Simulation summary

amorphous Ta2O5 with 4.7 OH per nm², carrying the product of O-H* + Ru(acac)3 → O-Ru(acac)2* + Hacac, reaction Ru(acac)2* + H2 → RuH(acac)* + Hacac, 1.27 nm² supercell; rev-vdW-DF2//r²SCAN+rVV10 (remark: not checked against measurements; one patch of a glass that a learned potential made; the slab has a lower form); desorption energy of the gaseous product 0.54 eV
bare amorphous HfO2 substrate, reaction Ru(tmm)(CO)3 → Ru(tmm)(CO)2* + CO (Ru(tmm)(CO)3 = tricarbonyl(trimethylenemethane)ruthenium), 1.19 nm² supercell; r²SCAN+rVV10 (remark: one patch of a glass that a learned potential made); desorption energy of the gaseous product 0.35 eV
amorphous Si3N4 film surface with NH2 and NH site densities of 4.3 and 4.3 nm⁻², respectively, reaction N-H* + Mn(EtCp)2 → N-Mn(EtCp)* + EtCpH (Mn(EtCp)2 = bis(ethylcyclopentadienyl)manganese), 1.16 nm² supercell; HSE06-D3(BJ)//r²SCAN+rVV10 (remark: not checked against measurements; its edge-sharing tetrahedra may be unusually reactive; one patch of a glass that a learned potential made; the slab has a lower form); desorption energy of the gaseous product 0.90 eV
wurtzite CoO(0001) with 5.7 bridging OH per nm² (a model of cobalt's native oxide), reaction Mo(C6H6)2 → Mo(C6H6)* + C6H6, 1.40 nm² cell; r²SCAN+rVV10 (remark: not checked against measurements); desorption energy of the gaseous product 0.02 eV